[HSE06] Ba2SiS4 [Ama2, orthorhombic]: calculated band gap = 4.1 eV
[PBEsol] (100)-oriented CdBeSe2 surface [Pna2_1, orthorhombic], thickness t = 16.8 Å: electron affinity = 3.9 eV
[LDA] Ni2CuSn4 [R-3m], (0001) surface, 8.6 Å film (remark: doubtful: it includes the strain energy of another functional's geometry): surface energy = 1.0 J/m²
[r2SCAN] Y4PdZn2Al, (10-10) film, about 7 Å thick ({211} on the underlying cubic axes), with Ga for the outermost Al: density of states within about 0.2 eV of the Fermi level = 0.789 states/eV per atom
[PBEsol] B1 InP: density of states within about 0.4 eV of the Fermi level = 0.482 states/eV per atom
[PBEsol] (001)-oriented FeCa4O5 surface [I4/m, tetragonal], thickness t = 9.4 Å: work function = 1.9 eV
[PBEsol] CuMnZr2 [P4/mmm, tetragonal], titanium incorporated on the manganese sublattice, 1 out of 8: lattice constant a = 3.198 Å, lattice constant c = 6.418 Å, mean distance from the doped site to its 8 nearest neighbours = 2.815 Å, change in volume per atom = 1.411 %
[HSE12] ordered Rb0.5K0.5C [Pnma, orthorhombic]: calculated widest gap near the Fermi level = 5.461 eV, calculated gap between filled and empty levels = 5.461 eV
[PBEsol] Nb3Si2 [P4/mbm, tetragonal], iron incorporated on the niobium sublattice (4-fold site), 16.7% Fe doping: density of states within about 0.4 eV of the Fermi level = 0.599 states/eV per atom, spin polarisation near the Fermi level = -13.68 %, net spin moment of the cell = 1.467 μB, largest spin moment on one atom = 1.587 μB
[PET-OMat-S (machine-learned potential)] InCu2Au [I-4m2, tetragonal], neutral indium vacancy, 36-atom supercell, referenced to the pure elements: formation energy = 1.0 eV
[r2SCAN] ordered Mg0.4Cd0.6Te [R3m, rhombohedral]: lattice constant a = 4.614 Å, lattice constant c = 56.36 Å, density = 4.910 g/cm³, mean distance to the nearest neighbour = 2.814 Å, shortest distance between two atoms = 2.797 Å
[HSE06] PdPt3Te8 [C2/m, monoclinic] (remark: doubtful: the cells may differ in a second way, such as a distortion that only some of them made, so their differences needn't come from the stated change): density of states within about 0.4 eV of the Fermi level = 0.270 states/eV per atom
[r2SCAN+D3(BJ)] PtTeSe4 [C2/m, monoclinic], two-dimensional crystal, 1L: electron affinity = 4.5 eV
[r2SCAN] (110)-oriented IrV2Ti surface [F-43m, cubic], thickness t = 6.4 Å: work function = 4.6 eV
[rVV10] ZrSn2SSe5 [Cm], sheet, 1 layer: calculated band gap = 0.3 eV
[HISS] HfN [P6_3/mmc, hexagonal]: density of states within about 0.4 eV of the Fermi level = 0.190 states/eV per atom
[MS1] BaMgAu [P31m], neutral Mg interstitial, 27-atom cell: density of states within about 0.4 eV of the Fermi level = 0.600 states/eV per atom
[BEEF-vdW] SnCsSb [C2/m, monoclinic], neutral cesium vacancy, 36-atom supercell, referenced to the pure elements (remark: doubtful: it includes the strain energy of another functional's geometry): formation energy = 1.3 eV
[r2SCAN] InMgBr3 [Pnma, orthorhombic], tellurium incorporated on the bromine sublattice (1-fold site), 8.33% Te doping (remark: doubtful: the moment doesn't fit the electron count, so bands are partly filled on this k-mesh): net spin moment of the cell = 0.600 μB, largest spin moment on one atom = 0.221 μB
[vdW-DF3-opt2] (110)-oriented SnSeTe surface [Pnma, orthorhombic], thickness t = 7.8 Å: work function = 4.9 eV
[HSE06] Mg2SiO4 [P-3m1, trigonal], platinum incorporated on the silicon sublattice, 1 out of 6: lattice constant a = 5.986 Å, lattice constant c = 4.860 Å, change in volume per atom = 3.223 %
[HSE06] Li4Cl3Br [Pm-3m], Hg substituting for Li (next to 6 Cl), 1 in 16: lattice constant a = 5.303 Å, mean distance from the doped site to its 6 nearest neighbours = 2.888 Å, change in volume per atom = 5.325 %
[PBEsol] Sr3Au4Cu2 [C2/m]: bulk modulus = 59 GPa
[HSE06+D3(BJ)] Pd3Zr2Te10 [P-1, triclinic], neutral tellurium vacancy (site 1 of 5), 30-site supercell (remark: doubtful: the average over energy may be far from the value at the Fermi level itself, and can even change the other way): density of states within about 0.4 eV of the Fermi level = 0.314 states/eV per atom